Computed values

r2SCAN+U with the gap of HSE06, with independent particles gives Ti₃RuO₈ (space group P2/m) a thin-film extinction coefficient (k) at λ = 248 nm of 1.07 and a Re(ñ) of the film at 248 nm of 2.87.
DFT-r2SCAN predicts that NiBeP (space group Pnma) has a volume per atom of 12 Å3/atom.
phonons at Γ and the response to a field (r2SCAN) predicts that LiMoO2 (space group P-1) has an ε_static as supplied to AMSET of 17.6 and an effective polar optical phonon energy ħω_po of 72 meV.
r2SCAN, for one domain at 0 K predicts that Rb₃KBa₄Ti₄Nb₄O₂₄ (space group Cm) has an unsigned longitudinal piezoelectric modulus d in the c direction of 0.4 pC/N.
DFT-r2SCAN predicts that HoV₆Sn₆ (space group P6/mmm) has a volume per atom of 18 Å3/atom.
DFT-r2SCAN predicts that BePd2S3 (space group I-4m2) has a magnetization M of 0.0 μ_B/atom.
DFT-r2SCAN gives Li₂MgZnAs₂ (space group P4̄m2) a volume per atom of 18 Å3/atom.
DFT-r2SCAN predicts that LiLaZn₁₂ (space group Fm3̄c) has an incompressibility of 89 GPa.
DFT-r2SCAN gives YPt₃B (space group P4mm) a volume per atom of 16 Å3/atom.
DFT-r2SCAN predicts that AgSi₂As₃ (space group Imm2) has an incompressibility of 72 GPa.
DFT-r2SCAN gives Lu2Sc2SiBiTe2 (space group R-3m) a volume per atom of 26 Å3/atom.
DFT-r2SCAN gives Dy₂O₂Se (space group P3̄m1) a formation energy per atom of -3.5 eV/atom.
DFT-HSE06 predicts that Tl₂In₁₀Sn₃Te₁₉ (space group C2) has a calculated VBM–CBM gap of 1.4 eV.
r2SCAN+rVV10 gives AlTe (space group R3m) a formation energy per atom of -0.4 eV/atom.
r2SCAN with the coupling to phonons gives Cu4Ge (space group I4/m) a Sommerfeld constant from r2SCAN with any spin-orbit coupling correction included of 4.00 mJ/(mol K²).
r2SCAN's bands fitted to HSE06's (with spin-orbit coupling) predicts that ZnSb₂ (space group Pna2₁) (temperature: 600, bands: hse06, carriers: electrons, doping: 19) has an E_CBM − E_VBM of the bands used (HSE06+SOC) of 1.15 eV.
DFT-r2SCAN gives Ti₄NbN₃ (space group P6₃/mmc) a volume per atom of 12 Å3/atom.
Boltzmann equation in PET-MAD, on a structure that the potential relaxed and DFT didn't, with Ga's mass set to 92.9 predicts that GaAlO₃ (space group C2/m) (temperature: 300, mass of: Ga, mass: 92.9) has a relative coherence contribution to the lattice thermal conductivity at 300 K (BTE, machine-learned potential, mass of one element modified) of 2.47 %, a four-phonon scattering fraction for heat-carrying phonons at 300 K (BTE, MLIP, one element's mass changed) of 4.7 %, a phonon mean free path at 50% cumulative lattice thermal conductivity at 300 K (BTE, machine-learning potential, one element's mass changed) of 70.5 nm, a κ_lat(300 K) along the a axis from the BTE with MLIP force constants and mass substitution on one element of 12.22 W/m-K, a lattice thermal conductivity along the b axis at 300 K from the Boltzmann transport equation using a machine-learning potential with the atomic mass of one element changed of 22.93 W/m-K and a c-axis κ_L at 300 K (MLIP, phonon BTE, one element's mass modified) of 18.75 W/m-K.
DFT-r2SCAN predicts that the (10-11) surface of Zn3Al3N5 (space group R3m) has a surface energy σ of 1.7 J/m^2.
DFT-r2SCAN gives Lu₅Zr₂TiN₈ (space group C2/m) a magnetization M of 0.0 μ_B/atom.
r2SCAN+U predicts that La2NiO4 (space group P42/ncm) has a ρ_calc of 6.95 g/cm³ and an energy relative to competing phases of 10 meV per atom. In the lab, La2NiO4 (Fmmm) shows a density of 7.02 g/cm³ (powder, 298 K, from literature cell parameters, X-ray density).
DFT-r2SCAN gives YGaC₃ (space group P6/mmm) a magnetization M of 0.0 μ_B/atom.
r2SCAN+rVV10 predicts that Rb₂GeSbOS₃I (space group P2₁) has a formation energy per atom of -1.1 eV/atom.
DFT-r2SCAN predicts that Pd₅Au₇ (space group Cmmm) has a ρ_calc of 16.15 g/cm³, a cohesive energy (E_coh) of 3.81 eV/atom and a Fermi-level density of states of 0.32 per eV per atom.
DFT-r2SCAN predicts that Pb₅SeS₄ (space group I4/m) has a volume per atom of 27 Å3/atom.
DD-r2SCANH with spin-orbit coupling predicts that Mg₂ZrSnO₆ (space group R3) has a smallest vertical gap relative to the band gap E_g, both from DD-r2SCANH of 0.06 eV.
DFT-r2SCAN gives Co₂₀Ga₃B₆ (space group Fm3̄m) a ρ_calc of 8.54 g/cm³, an energy relative to competing phases of 36 meV per atom, a cohesive energy (E_coh) of 4.96 eV/atom and a Fermi-level density of states of 0.97 per eV per atom.
r2SCAN+rVV10 gives Mg₂NiCuSnSb (space group R3m) a formation energy per atom of -0.3 eV/atom.
r2SCAN+rVV10 with the gap of HSE06, with independent particles predicts that Li2InGa2Si2As (space group P3m1) has a thin-film extinction coefficient (k) at λ = 365 nm of 2.56 and a Re(ñ) of the film at 365 nm of 4.07.
r2SCAN, from the Fermi surface predicts that YTe₃Se (space group P4/nmm) has an average Drude plasma frequency of 6.96 eV.
linear response in r2SCAN predicts that Zr₅O₂ (space group C2/c) has an electron-phonon mass enhancement parameter λ of 0.29.
DFT-r2SCAN gives Y₄SiSe₃ (space group R3̄m) (spin-orbit: if heavy) a 300 K resistivity of 8-nm-wide square nanowires from r2SCAN, corrected for spin-orbit interaction where applicable of 60.8 uOhm cm.